Pt3Zn3Sn2 (Pmm2), +1% axial strain in the [100] direction / DFT-PBEsol / V/N: 16.4 Å^3/atom
Nb4Ni3P8 (P-4m2) / DFT-PBE / electronic density of states near the Fermi level (within about 0.4 eV): 0.415 states/eV per atom
vanadium mononitride (P-6m2), same cell size and shape as NbN / DFT-r2SCAN / frequency of the lowest Γ-point optical mode (negative values denote imaginary frequencies): 133.7 1/cm
Ca2SnZrO6 (Fm-3m) / PBE0@PBE / theoretical lowest direct band-gap energy E_dir: 6.189 eV